At the HISS+SOC level, W3Si2 (P4/mbm) (-2% biaxial strain in the (001) plane) shows a DOS near E_F (about ±0.2 eV) of 0.354 states/eV per atom and an average of the two in-plane principal stresses (tension taken as positive) of -7.740 GPa.